YbNiAl (10-10) surface in P-62m, hexagonal, film thickness 11.4 Å | r2SCAN (remark: doubtful) | density of states within about 0.2 eV of the Fermi level: 1.721 states/eV per atom
PdCu3 (100) surface in I4/mmm, tetragonal, film thickness 3.7 Å | r2SCAN (remark: doubtful: the k-mesh, or the interpolation on it, may be too coarse) | density of states within about 0.2 eV of the Fermi level: 0.455 states/eV per atom
WMoCrC3 in P3m1, (11-20) surface, 8.5 Å film | PBEsol | density of states within about 0.2 eV of the Fermi level: 0.519 states/eV per atom
Hf2NbVN4 (010) surface in Cm, monoclinic, film thickness 4.7 Å | optPBE-vdW | density of states within about 0.2 eV of the Fermi level: 0.579 states/eV per atom
TaMo6 in R-3, (11-20) surface, 17.6 Å film | PBEsol | density of states within about 0.2 eV of the Fermi level: 0.733 states/eV per atom
TaNbCrFe (110) surface in P4mm, tetragonal, film thickness 8.6 Å | HISS | density of states within about 0.2 eV of the Fermi level: 0.499 states/eV per atom | spin polarisation near the Fermi level: 2.06 % | largest spin moment on one atom: 3.416 μB
CrRh3 in P-6m2, hexagonal | r²SCAN+rVV10 | density of states within about 0.2 eV of the Fermi level: 1.086 states/eV per atom | mean Fermi velocity: 3.629 10⁵ m/s
LaPdZnGe2 (100) surface in I-4m2, tetragonal, film thickness 6.3 Å | r²SCAN+SOC (remark: doubtful: the cell's symmetry or starting geometry may have kept it from a lower structure) | density of states within about 0.2 eV of the Fermi level: 0.508 states/eV per atom
SrPt2CuSi2 in P-3m1, (10-10) surface, 10.8 Å film | HSEsol (remark: doubtful) | density of states within about 0.2 eV of the Fermi level: 0.280 states/eV per atom
La2Ni2Zn in Immm, (100) surface, 8.6 Å film | HSE12s+SOC | density of states within about 0.2 eV of the Fermi level: 0.722 states/eV per atom
Pd2Au2Bi, slab model of the (100) surface, slab thickness of about 14 Å, indexed in the ordered cell, Au atoms nearest the surface replaced with Pt | WC (remark: doubtful: the cells may differ in a second way, such as a distortion that only some of them made, so their differences needn't come from the stated change) | density of states within about 0.2 eV of the Fermi level: 0.552 states/eV per atom
IrRhCo2 (100) surface in I-4m2, tetragonal, film thickness 7.2 Å | HSE06 | density of states within about 0.2 eV of the Fermi level: 0.416 states/eV per atom | spin polarisation near the Fermi level: -11.95 % | largest spin moment on one atom: 2.292 μB
Ca2AuGa (110) surface in P4/mmm, tetragonal, film thickness 7.6 Å | HISS+SOC | density of states within about 0.2 eV of the Fermi level: 0.560 states/eV per atom
La2AlSi (100) surface in P21/m, monoclinic, film thickness 17.5 Å | PBEsol | density of states within about 0.2 eV of the Fermi level: 1.057 states/eV per atom
Al2C (11-20) surface in P63/mmc, hexagonal, film thickness 9.3 Å | vdW-DF-C09 | density of states within about 0.2 eV of the Fermi level: 0.091 states/eV per atom
BaAuGe (11-20) surface in P-6m2, hexagonal, film thickness 6.7 Å | HSE06 | density of states within about 0.2 eV of the Fermi level: 0.518 states/eV per atom
AgInBi (001) surface in Immm, orthorhombic, film thickness 5.9 Å | HISS | density of states within about 0.2 eV of the Fermi level: 0.611 states/eV per atom
Ag3Al7 in C2/m | r2SCAN | density of states within about 0.2 eV of the Fermi level: 0.304 states/eV per atom
FeSi, (110) film, about 14 Å thick | rev-vdW-DF2 | density of states within about 0.2 eV of the Fermi level: 0.376 states/eV per atom
TaTe2 in R3m, rhombohedral | r²SCAN+rVV10 | density of states within about 0.2 eV of the Fermi level: 0.858 states/eV per atom | mean Fermi velocity: 2.771 10⁵ m/s
BaPd2Ga (10-10) surface in P63/mmc, hexagonal, film thickness 11.4 Å | mBEEF | density of states within about 0.2 eV of the Fermi level: 0.661 states/eV per atom
BaLaAu4 (11-20) surface in P6/mmm, hexagonal, film thickness 7.1 Å | PBEsol (remark: doubtful) | density of states within about 0.2 eV of the Fermi level: 0.520 states/eV per atom
TiGe2, slab model of the (0001) surface, thickness: approx. 11 Å | PBEsol | density of states within about 0.2 eV of the Fermi level: 0.604 states/eV per atom
SrCo2GeP in I4mm | r²SCAN+rVV10 | density of states within about 0.2 eV of the Fermi level: 0.462 states/eV per atom